r²SCAN+DMFT at 600 K with a fixed double counting, paramagnetic predicts that Sc4Co3Ru (P4/mmm) (double counting: fixed, kelvin: 600) has a DMFT gap in the paramagnetic phase of 0.0 eV, a DFT+DMFT mass enhancement factor of 1.25, a DMFT electronic specific heat coefficient per formula unit of 10.5 mJ/(mol K²), a max. long-lived local moment m_z (DMFT, PM phase) of 0.14 μB and a largest DMFT instantaneous on-site magnetic moment (z component) of 1.38 μB.
HSE gives BaCdO2 (Pnma) a calculated VBM–CBM gap of 2.25 eV.
r²SCAN gives the (112) facet of Nb2Cu2Ga3 (Cmcm) a surface energy σ of 1.64 J m-2.
r²SCAN predicts that the (110) facet of B2 ScIr has a r2SCAN E_ads(H2O, molecular) of -0.87 eV.
r²SCAN gives Sr2GeO4 (I4/mmm) (treated as non-magnetic) a formation energy from the elements of -2.67 eV/atom.
r²SCAN+U gives LuGa8V7O24 (P-3m1) a mass density of 5.81 g/cm^3 and a signed distance to the hull of all other phases (positive above) of 55 meV/atom.
r²SCAN+rVV10 gives the (151) facet of Ca2Au2Bi (Cmmm) a work function of 3.26 eV.
HSE gives 2H-LiTaS2 (P63/mmc) a calculated smallest valence-to-conduction band separation at the same k-point of 2.13 eV and a calculated band gap including spin-orbit coupling of 1.12 eV.